First-principles data

Within SevenNet-l3i5 (machine-learned potential), Hf3SnO8 (Cmmm) is found to have a volume of 11 Å³ per atom.
Within DFT (PBE), YAlN2 (P3m1) is found to have a mean electron mass of 0.24 electron masses.
GaAl2Sb3 (P3m1) was studied in GW (G₀W₀@PBE), where its calculated band gap equals 0.8 eV.
NbMo2ReS8 (P-6m2) (+1.6% (0001) biaxial strain) was studied in DFT (PBEsol), where its net moment equals 0.0 μB per atom.